First-principles data

With PBEsol, we obtain for K2PtCl6-type Rb2WCl6(111) (thickness t = 17.0 Å) an E_vac − EF of 4.00 eV.
Calculations on FeCo3(11-20) [P-6m2] (thickness t = 3.7 Å) with revPBE (remark: doubtful) yield a DOS spin polarization near EF of -75.26 %.
With r²SCAN, we obtain for neutral interstitial antimony (Sb_i) in GeSb2SeTe3 [R3m] (28-atom supercell, referenced to the pure elements) (remark: doubtful: it includes the strain energy of another functional's geometry) a formation energy E_f of 1.01 eV.
With SevenNet-l3i5 (machine-learned potential), we obtain for neutral antisite copper on the cobalt sublattice (Cu_Co) in CoCuAl2 [P4/mmm] (32-atom supercell, referenced to the pure elements) (remark: doubtful: it relaxed to a cell whose proportions differ from the given one's by over 8%) a formation energy E_f of 0.88 eV.